compound; space group; system; theory; magnetic moment [μB/atom]
MnSO4; Cmcm; -3.6% biaxial strain in the (001) plane; PBEsol+U; 0.83
cubic Zn12Mn; Im-3; -; optB88-vdW; 0.18